Computed values

With r2SCAN, we obtain for Cs2AgCoCl6 [P-3m1, trigonal] a ΔE_f of -1.4 eV/atom.

Calculations on a neutral Zr vacancy (site 3 of 4) in CaPb3Zr4O12 [P1, triclinic] (pure-element reservoirs, 40-atom supercell) with PET-OMAD-S (machine-learned potential) yield a defect formation enthalpy ΔH_f of 12.6 eV.

Calculations on a (11-20)-oriented SrAgP surface [P63/mmc, hexagonal] (t_film = 8.7 Å) with HSE06 yield a surface energy σ of 0.9 J/m2.

Calculations on Bi on the As site in CuCoAs [P4/nmm, tetragonal] (1 out of 8) with PBEsol+DMFT yield a max. long-lived d moment (PM state) of 0.266 μB and a largest instantaneous d-shell magnetic moment of 1.412 μB.